Calculated properties

We ran r2SCAN on the (010) surface of Ba2Pd3 (space group Cmce) and found that its surface energy is 0.59 J/m2.
When the (010) facet of InLa$_{2}$Te (space group Cmcm) is calculated with r2SCAN, the surface energy is 0.43 J/m2.
When the (110) facet of Nd$_{3}$O$_{7}$Ta (space group Cmcm) is calculated with r²SCAN+rVV10, the surface energy is 1.31 J/m2.
We ran r2SCAN on the (01-15) surface of Cu3Sc3Te8 (space group R-3m) (remark: perhaps lowered by a distortion) and found that its surface energy is 0.35 J/m2.
We ran r²SCAN+rVV10 on the (110) facet of O$_{7}$Si$_{2}$SrZr (space group P2$_{1}$/c) and found that its surface energy is 1.37 J/m2.
When the (001) facet of AgNiO$_{6}$Pd$_{2}$ (space group C2/m) is calculated with r2SCAN, the surface energy is 0.49 J/m2.
When the (102) facet of chalcopyrite-type BeP$_{2}$Si is calculated with r2SCAN, the surface energy is 1.27 J/m2.
When the (101) facet of AsMnNi (space group Pnma) is calculated with r2SCAN, the surface energy is 1.04 J/m2.
When the (301) facet of tetragonal pentamolybdenum trisilicide is calculated with r2SCAN, the surface energy is 2.64 J/m2.
When the (010) facet of Ga$_{3}$MgPr (space group Cmcm) is calculated with r2SCAN, the surface energy is 0.78 J/m2.
We ran r²SCAN+rVV10 on the (010) facet of Na$_{4}$PbSe$_{6}$Si$_{2}$ (space group C2) and found that its surface energy is 0.37 J/m2.
When the (010) facet of Ni$_{5}$Ru$_{2}$ (space group C2/c) is calculated with r2SCAN, the surface energy is 2.33 J/m2.